We ran GGA-PBEsol on NTa [P63/mmc] and found that its E_f is -1.2 eV atom⁻¹. Measurements on NTa (B35 type, P6/mmm) find a formation enthalpy of -59 kcal/mol, or -1.28 eV/atom (298 K). When Si4Sn [Cm] is calculated with GGA-PBE, the E_f is 0.1 eV atom⁻¹. We ran GGA-PBEsol on a nanosheet of CoNbTe2 (biaxial in-plane strain ε = -2%) and found that its ΔE vs. the undeformed cell is 8.884 meV/atom and its average in-plane stress (tensile positive) is -2.523 N/m. When ZnCdW2O8 [P2] (-1.6% uniaxial strain along [100]) is calculated with r²SCAN, the volume is 12 Å^3/atom. When CdCl6Hf [R-3m] is calculated with rev-vdW-DF2, the hole effective mass (harmonic mean over directions) is 3.810 mₑ. We ran GGA-PBE on HfN3Zr2 [P-3m1] (uniaxial strain ε = +0.75% along [0001]) and found that its near-Fermi-level density of states (DOS, window half-width ≈ 0.2 eV) is 0.318 states/eV per atom, its ΔE vs. the undeformed cell is 0.606 meV/atom and its tension-positive uniaxial stress is 2.294 GPa. When GeO6SrTe [P312] is calculated with GGA-PBE, the E_f is -1.8 eV atom⁻¹. When Ni2PtSi4Ti [Pm] (uniaxial strain ε = +1.5% along [001]) is calculated with GGA-PBE, the near-Fermi-level density of states (DOS, window half-width ≈ 0.2 eV) is 0.494 states/eV per atom.